First-principles data

When the metal with the most spin at an O vacancy holding one H (charge 0; with one electron trapped on metals) in am-Ga2O3 is calculated with HSE06 on r²SCAN geometries (remark: not checked against measurements; a learned potential made the glass; this method's Ga and In couplings were 30 to 70% too small in two measured radicals; the isotropic part lacks core polarization; such forms are almost never the stable ones; some sites may ionize in a larger cell), the isotropic ⁶⁹Ga hyperfine coupling (mean over 23 sites where that is Ga) is 2647 MHz, the isotropic ⁶⁹Ga hyperfine coupling (lowest of 23 sites where that is Ga) is 1015 MHz, the isotropic ⁶⁹Ga hyperfine coupling (highest of 23 sites where that is Ga) is 4727 MHz, the scatter (1σ) of the isotropic ⁶⁹Ga hyperfine coupling (over 23 sites where that is Ga) is 1137 MHz, the isotropic ⁶⁹Ga hyperfine coupling (mean over the 11 sites where it's bonded to 3 O) is 2558 MHz and the isotropic ⁶⁹Ga hyperfine coupling (mean over the 5 sites where it's bonded to 3 O and 1 H) is 2902 MHz.